[DFT (PBEsol)] Co7 Mn1 (#225), +1% biaxial strain parallel to (110): density of states within about 0.2 eV of the Fermi level = 1.370 states/eV per atom, largest spin moment on one atom = 2.298 μB, energy relative to the unstrained cell = 2.246 meV/atom
[BLYP] Ag1 Co4 (#87): density of states within about 0.2 eV of the Fermi level = 0.953 states/eV per atom, spin polarisation near the Fermi level = -68.44 %, largest spin moment on one atom = 1.609 μB
[DFT (PBEsol)] Cu1 Sb3 Zr2 (#115), +2% biaxial strain parallel to (001): density of states within about 0.2 eV of the Fermi level = 0.567 states/eV per atom, energy relative to the unstrained cell = 8.268 meV/atom, mean in-plane stress, positive in tension = 3.183 GPa
[hybrid DFT (HSE06)] Co3 Ni2 Pt1 W2 (#25): density of states within about 0.2 eV of the Fermi level = 0.440 states/eV per atom
[DFT (PBEsol)] Ag9 Li1 (#47) (remark: doubtful: the k-mesh, or the interpolation on it, may be too coarse): density of states within about 0.2 eV of the Fermi level = 0.270 states/eV per atom
[DFT (r2SCAN)] Co3 Ge1 Ru1 Si3 (#146): density of states within about 0.2 eV of the Fermi level = 0.410 states/eV per atom, spin polarisation near the Fermi level = -55.50 %, largest spin moment on one atom = 0.451 μB
[DFT (r2SCAN)] Ni1 Ru3 (#65), in the unit cell of Fe₃Ni: density of states within about 0.2 eV of the Fermi level = 1.523 states/eV per atom, mean Fermi velocity = 2.932 10⁵ m/s
[vdW-DF-cx] Ge1 Pt3 (#140) (remark: doubtful: the average over energy may be far from the value at the Fermi level itself, and can even change the other way): density of states within about 0.2 eV of the Fermi level = 0.265 states/eV per atom
[AM05] Co3 Ir3 W2 (#6): density of states within about 0.2 eV of the Fermi level = 0.893 states/eV per atom, spin polarisation near the Fermi level = 3.63 %, largest spin moment on one atom = 0.225 μB
[DFT (PBEsol)] FeZn2Ag (P4/mmm): density of states within about 0.2 eV of the Fermi level = 0.453 states/eV per atom, mean Fermi velocity = 5.155 10⁵ m/s, spin polarisation near the Fermi level = -43.91 %, largest spin moment on one atom = 2.108 μB, magnetocrystalline anisotropy (positive for an easy axis) = 0.112 meV/atom, magnetocrystalline anisotropy per volume (positive for an easy axis) = 1.325 MJ/m³
[DFT (r2SCAN)] Au1 Fe1 Sb4 (#10), +3% biaxial strain parallel to (001): density of states within about 0.2 eV of the Fermi level = 0.577 states/eV per atom, energy relative to the unstrained cell = 22.53 meV/atom, mean in-plane stress, positive in tension = 4.821 GPa
[DFT (PBEsol)] Ta3Sn (Pm-3n), at 2 GPa: density of states within about 0.2 eV of the Fermi level = 1.154 states/eV per atom
[DFT (r2SCAN)] Mg2Co2Ga3 (C2/m), -1% biaxial strain in the (001) plane: density of states within about 0.2 eV of the Fermi level = 0.543 states/eV per atom, energy relative to the unstrained cell = 1.340 meV/atom, mean in-plane stress, positive in tension = -1.340 GPa
[DFT (PBEsol)] Pd5Zn (C2/m): density of states within about 0.2 eV of the Fermi level = 1.294 states/eV per atom
[DFT-LDA] TaP (Cmcm), +2% biaxial strain in the (001) plane: density of states within about 0.2 eV of the Fermi level = 0.488 states/eV per atom, mean Fermi velocity = 4.930 10⁵ m/s, energy relative to the unstrained cell = 14.95 meV/atom, mean in-plane stress, positive in tension = 7.993 GPa
[hybrid DFT (HSE06)] C1 Ge3 Si2 Sn2 (#35), applied [001]–[010] shear of +1.5%: density of states within about 0.2 eV of the Fermi level = 0.057 states/eV per atom